DFT results

Sn3NdSb5 [P3m1, #156] | DFT-PBEsol (remark: 4f levels left out) | theoretical band gap: 0.00 eV
Cd2AuIrH2 [P4/mmm, #123] | DFT (r2SCAN) | theoretical band gap: 0.00 eV
smithsonite (ZnCO3) [R-3c, #167] | PBE0 | theoretical band gap: 6.57 eV
K2Ge2O5 [P-43m, #215] | hybrid DFT (HSE06) | theoretical band gap: 5.20 eV